1. Li₃AgCu₂P₂S₈ (#5): PBEsol alloy formation enthalpy from the Aem2 parent compounds Ag₂CuPS₄ and Li₂CuPS₄ -2.114 meV atom⁻¹